Calculated properties

Si(110) surface capped with one H per outermost atom and then modified by adding HCl at an areal density of 3.2 nm⁻², recoil ejection of SiHCl2 from the surface, kick along the outward normal to the group SiHCl2 as a whole, which has 1 Si-Si bond to the surface and whose Si lies 1.43 Å below the highest atom, 1.25 nm² cell at 0 K / r2SCAN molecular dynamics (remark: not checked against measurements) / estimated outward kinetic energy of the ejected SiHCl₂ after a recoil of 5.125 eV 0.09 eV / estimated outward kinetic energy of the ejected SiHCl₂ after a recoil of 5.407 eV 0.31 eV